Computed values

[r²SCAN+rVV10] amorphous B0.67Ca0.33Ox (remark: a learned potential made the glass; this method failed its lab check; its conductivities tend to be low): Allen-Feldman thermal conductivity at 100 K = 0.415 W m⁻¹ K⁻¹, Allen-Feldman thermal conductivity at 150 K = 0.547 W m⁻¹ K⁻¹, Allen-Feldman thermal conductivity at 200 K = 0.631 W m⁻¹ K⁻¹, Allen-Feldman thermal conductivity at 250 K = 0.692 W m⁻¹ K⁻¹, Allen-Feldman thermal conductivity at 400 K = 0.808 W m⁻¹ K⁻¹, Allen-Feldman thermal conductivity at 500 K = 0.856 W m⁻¹ K⁻¹